Calculated properties

| formula | system | theory | remark | apparent barrier (transition state vs. separated reactants) [eV] | Ea from the adsorbed state [eV] | E(adsorbed products) − E(separated reactants) [eV] |
|---|---|---|---|---|---|---|
| amorphous SiO2 surface with an OH density of 4.1 nm⁻² | reaction [C2H2O2]H* + RuO4 → [C2H2O2]ORuO2(OH)* at a full inhibitor layer of acetic acid (bound by AcOH + OH* → C2H3O2* + H2O; 3.4 per nm²), lateral cell area: 1.45 nm² | optB88-vdW//r2SCAN+rVV10 | not checked against measurements; one patch of a glass that a learned potential made; the slab has a lower form | 0.81 | 1.44 | -0.91 |